WC predicts that Rb<sub>2</sub>V<sub>2</sub>Br<sub>5</sub>Cl (#38) (remark: not the ground state; doubtful: it includes the strain energy of another functional's geometry) has a RbVBr<sub>3</sub>–RbVCl<sub>3</sub> mixing energy (P63/mmc endmembers as reference) of 4.510 meV per atom.